Crystal	Theory	Remark	Result
α-Al(111)/C40 TaGe2(0001) junction	r2SCAN+rVV10	-	work per unit area to separate the interface into two free surfaces 2.93 J/m2; shortest nearest-neighbour distance across the interface 2.73 Å; work function of the film minus that of the substrate -0.373 eV
Pm-3m YZn(111) on I4/mmm Pa(110)	r2SCAN+rVV10	-	work per unit area to separate the interface into two free surfaces 2.58 J/m2; shortest nearest-neighbour distance across the interface 2.92 Å; work function of the film minus that of the substrate 0.146 eV
orthorhombic Ag3AsS4(010)/tetragonal TlInSe2(100) junction	r2SCAN+rVV10	-	work per unit area to separate the interface into two free surfaces 0.351 J/m2; shortest nearest-neighbour distance across the interface 2.83 Å; interface dipole potential step ΔV 0.186 eV
hexagonal NbSe2(0001)/orthorhombic SrZnO2(001) junction	r2SCAN+rVV10	this method failed a lab check: work of separation	work per unit area to separate the interface into two free surfaces 0.610 J/m2